DFT-LDA predicts that a (100)-oriented film of AlBaGaTe4 (roughly 8 angstroms thick, using the ordered phase's crystallographic axes) has an E_vac − E_VBM of 5.6 eV.
sX-LDA predicts that a (11-20) slab of Cd2PbSTe2 in P3m1, No. 156 (4.7 Å slab) has an E_vac − E_VBM of 5.7 eV.